Computed values

BaMgSe₂ in Pnma, orthorhombic by r2SCAN+rVV10 -> vibrational free energy at 50 K 25 meV atom⁻¹, vibrational free energy at 100 K 19 meV atom⁻¹, vibrational free energy at 200 K -5 meV atom⁻¹, vibrational free energy at 298 K -40 meV atom⁻¹, vibrational free energy at 600 K -192 meV atom⁻¹, vibrational free energy at 1000 K -453 meV atom⁻¹
Sr2CdAs2 in Cmc21 by r2SCAN+rVV10 -> vibrational free energy at 50 K 22 meV atom⁻¹, vibrational free energy at 100 K 16 meV atom⁻¹, vibrational free energy at 200 K -10 meV atom⁻¹, vibrational free energy at 298 K -47 meV atom⁻¹, vibrational free energy at 600 K -204 meV atom⁻¹, vibrational free energy at 1000 K -473 meV atom⁻¹
magnesium phosphide in P4₂/nmc, tetragonal by r2SCAN meta-GGA -> vibrational free energy at 50 K 45 meV atom⁻¹, vibrational free energy at 100 K 44 meV atom⁻¹, vibrational free energy at 200 K 32 meV atom⁻¹, vibrational free energy at 298 K 11 meV atom⁻¹, vibrational free energy at 600 K -94 meV atom⁻¹, vibrational free energy at 1000 K -291 meV atom⁻¹
K₃NpO₄(O₂) in P2₁/c, monoclinic by r2SCAN meta-GGA -> vibrational free energy at 50 K 51 meV atom⁻¹, vibrational free energy at 100 K 48 meV atom⁻¹, vibrational free energy at 200 K 32 meV atom⁻¹, vibrational free energy at 298 K 8 meV atom⁻¹, vibrational free energy at 600 K -105 meV atom⁻¹, vibrational free energy at 1000 K -312 meV atom⁻¹
orthorhombic LaFeO3 in Pnma by r2SCAN+U -> vibrational free energy at 50 K 57 meV atom⁻¹, vibrational free energy at 100 K 55 meV atom⁻¹, vibrational free energy at 200 K 44 meV atom⁻¹, vibrational free energy at 298 K 26 meV atom⁻¹, vibrational free energy at 600 K -69 meV atom⁻¹, vibrational free energy at 1000 K -252 meV atom⁻¹
potassium tellurite in P-3, trigonal by r2SCAN meta-GGA -> vibrational free energy at 50 K 46 meV atom⁻¹, vibrational free energy at 100 K 42 meV atom⁻¹, vibrational free energy at 200 K 23 meV atom⁻¹, vibrational free energy at 298 K -6 meV atom⁻¹, vibrational free energy at 600 K -132 meV atom⁻¹, vibrational free energy at 1000 K -356 meV atom⁻¹
betaII-lithium iron silicate by r2SCAN+U -> vibrational free energy at 50 K 84 meV atom⁻¹, vibrational free energy at 100 K 83 meV atom⁻¹, vibrational free energy at 200 K 77 meV atom⁻¹, vibrational free energy at 298 K 65 meV atom⁻¹, vibrational free energy at 600 K -5 meV atom⁻¹, vibrational free energy at 1000 K -151 meV atom⁻¹
strontium chromate in I4₁/a, tetragonal by r2SCAN meta-GGA -> vibrational free energy at 50 K 71 meV atom⁻¹, vibrational free energy at 100 K 69 meV atom⁻¹, vibrational free energy at 200 K 58 meV atom⁻¹, vibrational free energy at 298 K 39 meV atom⁻¹, vibrational free energy at 600 K -55 meV atom⁻¹, vibrational free energy at 1000 K -233 meV atom⁻¹
ilmenite-type cadmium metastannate by r2SCAN meta-GGA -> vibrational free energy at 50 K 61 meV atom⁻¹, vibrational free energy at 100 K 59 meV atom⁻¹, vibrational free energy at 200 K 48 meV atom⁻¹, vibrational free energy at 298 K 30 meV atom⁻¹, vibrational free energy at 600 K -64 meV atom⁻¹, vibrational free energy at 1000 K -244 meV atom⁻¹
Heusler Ru₂TiSn by r2SCAN meta-GGA -> vibrational free energy at 50 K 36 meV atom⁻¹, vibrational free energy at 100 K 34 meV atom⁻¹, vibrational free energy at 200 K 20 meV atom⁻¹, vibrational free energy at 298 K -5 meV atom⁻¹, vibrational free energy at 600 K -124 meV atom⁻¹, vibrational free energy at 1000 K -340 meV atom⁻¹
ternesite (calcium sulfosilicate) by r2SCAN meta-GGA -> vibrational free energy at 50 K 81 meV atom⁻¹, vibrational free energy at 100 K 79 meV atom⁻¹, vibrational free energy at 200 K 71 meV atom⁻¹, vibrational free energy at 298 K 55 meV atom⁻¹, vibrational free energy at 600 K -25 meV atom⁻¹, vibrational free energy at 1000 K -184 meV atom⁻¹
CaMgSe₂ in R-3m, rhombohedral by r2SCAN meta-GGA -> vibrational free energy at 50 K 29 meV atom⁻¹, vibrational free energy at 100 K 25 meV atom⁻¹, vibrational free energy at 200 K 6 meV atom⁻¹, vibrational free energy at 298 K -24 meV atom⁻¹, vibrational free energy at 600 K -159 meV atom⁻¹, vibrational free energy at 1000 K -399 meV atom⁻¹
Nb3B2 in P4/mbm by r2SCAN meta-GGA -> vibrational free energy at 50 K 64 meV atom⁻¹, vibrational free energy at 100 K 63 meV atom⁻¹, vibrational free energy at 200 K 56 meV atom⁻¹, vibrational free energy at 298 K 41 meV atom⁻¹, vibrational free energy at 600 K -42 meV atom⁻¹, vibrational free energy at 1000 K -207 meV atom⁻¹
W₆PCl₁₇ in C2, monoclinic by r2SCAN+U+rVV10 -> vibrational free energy at 50 K 36 meV atom⁻¹, vibrational free energy at 100 K 32 meV atom⁻¹, vibrational free energy at 200 K 13 meV atom⁻¹, vibrational free energy at 298 K -16 meV atom⁻¹, vibrational free energy at 600 K -146 meV atom⁻¹, vibrational free energy at 1000 K -377 meV atom⁻¹
Y₂SnSe₄ in C2/m, monoclinic by r2SCAN+rVV10 -> vibrational free energy at 50 K 22 meV atom⁻¹, vibrational free energy at 100 K 16 meV atom⁻¹, vibrational free energy at 200 K -10 meV atom⁻¹, vibrational free energy at 298 K -48 meV atom⁻¹, vibrational free energy at 600 K -206 meV atom⁻¹, vibrational free energy at 1000 K -476 meV atom⁻¹
Heusler Ni2NbGa in Fm-3m by r2SCAN meta-GGA -> vibrational free energy at 50 K 27 meV atom⁻¹, vibrational free energy at 100 K 23 meV atom⁻¹, vibrational free energy at 200 K 1 meV atom⁻¹, vibrational free energy at 298 K -31 meV atom⁻¹, vibrational free energy at 600 K -174 meV atom⁻¹, vibrational free energy at 1000 K -424 meV atom⁻¹
MnInCrO4 in Imma by r2SCAN+U -> vibrational free energy at 50 K 66 meV atom⁻¹, vibrational free energy at 100 K 64 meV atom⁻¹, vibrational free energy at 200 K 56 meV atom⁻¹, vibrational free energy at 298 K 41 meV atom⁻¹, vibrational free energy at 600 K -41 meV atom⁻¹, vibrational free energy at 1000 K -207 meV atom⁻¹
SrTc₂O₈ in R-3, rhombohedral by r2SCAN meta-GGA -> vibrational free energy at 50 K 70 meV atom⁻¹, vibrational free energy at 100 K 67 meV atom⁻¹, vibrational free energy at 200 K 53 meV atom⁻¹, vibrational free energy at 298 K 31 meV atom⁻¹, vibrational free energy at 600 K -71 meV atom⁻¹, vibrational free energy at 1000 K -259 meV atom⁻¹
Li₄SrN₂ in I4₁/amd, tetragonal by r2SCAN meta-GGA -> vibrational free energy at 50 K 67 meV atom⁻¹, vibrational free energy at 100 K 66 meV atom⁻¹, vibrational free energy at 200 K 58 meV atom⁻¹, vibrational free energy at 298 K 43 meV atom⁻¹, vibrational free energy at 600 K -39 meV atom⁻¹, vibrational free energy at 1000 K -203 meV atom⁻¹
SrPdIrO₆ in P-31c, trigonal by r2SCAN meta-GGA -> vibrational free energy at 50 K 68 meV atom⁻¹, vibrational free energy at 100 K 66 meV atom⁻¹, vibrational free energy at 200 K 56 meV atom⁻¹, vibrational free energy at 298 K 39 meV atom⁻¹, vibrational free energy at 600 K -49 meV atom⁻¹, vibrational free energy at 1000 K -220 meV atom⁻¹
Fe₃O₂(PO₄)₂ in P2₁/c, monoclinic by r2SCAN+U -> vibrational free energy at 50 K 85 meV atom⁻¹, vibrational free energy at 100 K 84 meV atom⁻¹, vibrational free energy at 200 K 77 meV atom⁻¹, vibrational free energy at 298 K 63 meV atom⁻¹, vibrational free energy at 600 K -11 meV atom⁻¹, vibrational free energy at 1000 K -163 meV atom⁻¹
Ni₂PtSi₄ in R-3m, rhombohedral by r2SCAN meta-GGA -> vibrational free energy at 50 K 46 meV atom⁻¹, vibrational free energy at 100 K 44 meV atom⁻¹, vibrational free energy at 200 K 31 meV atom⁻¹, vibrational free energy at 298 K 9 meV atom⁻¹, vibrational free energy at 600 K -98 meV atom⁻¹, vibrational free energy at 1000 K -298 meV atom⁻¹
K2Sb(CO3)(PO4) in P21/m by r2SCAN meta-GGA -> vibrational free energy at 50 K 83 meV atom⁻¹, vibrational free energy at 100 K 81 meV atom⁻¹, vibrational free energy at 200 K 68 meV atom⁻¹, vibrational free energy at 298 K 49 meV atom⁻¹, vibrational free energy at 600 K -44 meV atom⁻¹, vibrational free energy at 1000 K -220 meV atom⁻¹
iron(III) phosphite in P6₃/m, hexagonal by r2SCAN+U -> vibrational free energy at 50 K 120 meV atom⁻¹, vibrational free energy at 100 K 119 meV atom⁻¹, vibrational free energy at 200 K 112 meV atom⁻¹, vibrational free energy at 298 K 99 meV atom⁻¹, vibrational free energy at 600 K 32 meV atom⁻¹, vibrational free energy at 1000 K -105 meV atom⁻¹